Ca$_2$Pd$_2$In in P4/mbm by DFT-r2SCAN -> bulk modulus B$_0$ 63 GPa
Tl$_3$CrO$_4$ in Fmm2 by r2SCAN+U -> crystal density 8.06 g cm⁻³, formation energy with respect to competing phases 75 meV/atom, N(E$_F$) 0.06 per eV per atom
Lu3O4Cl in R-3m by DFT-HSE06 -> magnetization M 0.0 μB/atom
LiGe$_2$VO$_6$ in P$\bar{1}$ by r2SCAN+U -> heat of formation -2.1 eV per atom